When Mo self-diffusion along the coincidence interface of Mo(110) with N-terminated WC-type TaN(0001) (15:14 heterointerface supercell, azimuthal angle 0.4°, misfit strain of 1.4% and -0.7% accommodated in TaN) is calculated with RPBE (remark: the same calculation in r2SCAN missed its lab check; an idealized interface), the V_Mo formation energy is 1.64 eV and the self-interstitial formation energy in Mo is 1.67 eV. When Mo self-diffusion along the coincidence interface of Mo(110) with N-terminated wurtzite AlN(000-1) (matched at 6:5 surface cells, rotated by 19.5°, AlN strained by 1.4% and -0.6%) is calculated with r2SCAN (remark: this method missed its lab check; an idealized interface), the V_Mo formation energy is 0.63 eV and the self-interstitial formation energy in Mo is 4.40 eV. When Mo self-diffusion along the Σ17 (530)[001] symmetric tilt grain boundary in bcc Mo is calculated with r2SCAN (remark: this method missed its lab check), the V_Mo formation energy is 1.38 eV and the self-interstitial formation energy in Mo is 1.52 eV.